Calculated properties

- Ti2Zr2BiSb (Cmcm): SOGGA (remark: doubtful: the cell and its end members may not have kept one structure) energy of mixing from TiZrBi and TiZrSb in the I4/mmm structure 4.374 meV/atom